Compound & Symmetry & System & Theory & Result \\
\hline
NbW4AlN6 & P3m1 & neutral Al-on-W antisite (site 3 of 4), 48-atom cell & HSE06 & N(E) within ~0.4 eV of EF 0.412 states/eV per atom \\
CrCu₄FeS₈Sn₂ & I4̄m2, No. 119 & - & r²SCAN & N(E) within ~0.4 eV of EF 0.265 states/eV per atom; spin polarisation near the Fermi level 34.32 %; alloy formation enthalpy from the P4̄2m parent compounds Cu₂FeSnS₄ and Cu₂CrSnS₄ 0.556 meV/atom \\